Task: estimate the r²SCAN+rVV10 result for a freestanding HfO2 membrane with (111) faces and 5 cation layers, derived from the polar oIII polymorph (Pca2_1) (polar axis along c, 3 H2O adsorbed on each surface per 45 Å² cell) (remark: not checked against measurements).
Answer: mean metal–OH distance for OH bonded to 2 metal atoms at the negative polar face 2.11 Å, mean Bader charge on OH bonded to 2 cations at the negative polar face -0.67 e, ⟨d(M–H2O)⟩ for H2O bound to 1 cation on the P− face 2.31 Å and mean Bader charge on H2O bonded to 1 cation at the negative polar face 0.03 e

Task: estimate the r²SCAN+rVV10 result for a free-standing (100) film of 6 cation layers cut from polar orthorhombic (Pca21) ZrO2 (polar axis c, with 2 HF taken up on each face per 26 Å² cell) (remark: not checked against measurements).
Answer: average bond length d_avg between surface OH and its 2 coordinating cations 2.13 Å and mean net Bader charge of OH bridging 2 cations at the surface -0.64 e